First-principles data

MnP2O7 (P-1) by r2SCAN+U → single-axis rms displacement u_rms (Mn, 0 K) 0.035 angstrom, single-axis rms displacement u_rms (P, 0 K) 0.039 angstrom, single-axis rms displacement u_rms (O, 0 K) 0.056 angstrom
LiAsF6·H2O (#74) by DFT-r2SCAN → single-axis rms displacement u_rms (Li, 0 K) 0.094 angstrom, single-axis rms displacement u_rms (H, 0 K) 0.155 angstrom, single-axis rms displacement u_rms (As, 0 K) 0.041 angstrom, single-axis rms displacement u_rms (O, 0 K) 0.074 angstrom, single-axis rms displacement u_rms (F, 0 K) 0.070 angstrom
BiMg2O6P (#62) by DFT-r2SCAN → single-axis rms displacement u_rms (Bi, 0 K) 0.031 angstrom, single-axis rms displacement u_rms (Mg, 0 K) 0.050 angstrom, single-axis rms displacement u_rms (P, 0 K) 0.041 angstrom, single-axis rms displacement u_rms (O, 0 K) 0.060 angstrom
MgMnIn4Se8 (R3m) by r2SCAN+rVV10 → single-axis rms displacement u_rms (Mg, 0 K) 0.060 angstrom, single-axis rms displacement u_rms (Mn, 0 K) 0.054 angstrom, single-axis rms displacement u_rms (In, 0 K) 0.043 angstrom, single-axis rms displacement u_rms (Se, 0 K) 0.044 angstrom